Computed values

The (112̄0) facet of InAl₃N₂As₂ (P3m1, no. 156) (5.5 Å thick film) was studied in HSE12s, where its calculated Eg equals 1.28 eV.
Within r2SCAN, a neutral Au vacancy (13-fold site) in MgAu8Al2 (P-1) (33-atom cell, from the pure elements) is found to have a formation energy E_f of 0.53 eV.
Within TM, a (110) film of Nb4VC5 (about 9 Å thick ({321} on the underlying cubic axes), with Mo for the outermost Nb) is found to have a calculated Eg of 0.00 eV.
Within r²SCAN+rVV10, the (112̄0) facet of WRuNiSi₃ (R3m, no. 160) (5.8 Å thick film) (remark: doubtful: it includes the strain energy of another functional's geometry) is found to have an E_surf of 2.21 J m⁻².